DFT results

Mg3Hf2TiIr3Ga3 (Imm2)
functional: DFT (PBEsol)
remark: doubtful
hole mass (harmonic mean over directions): 0.603 m_e